{"formula": "HfSe3", "sg": "P21/m", "xc": "rVV10", "frequency of the lowest Γ-point optical mode (negative values denote imaginary frequencies) [1/cm]": 43.02}
{"formula": "SbTe", "sg": "I4/mmm", "xc": "LDA", "frequency of the lowest Γ-point optical mode (negative values denote imaginary frequencies) [1/cm]": 60.95}